Calculated properties

In3Zr (I4/mmm)
functional: r2SCAN
R at λ = 450 nm: 61 %
R at λ = 550 nm: 61 %
R at λ = 633 nm: 60 %
R at λ = 650 nm: 60 %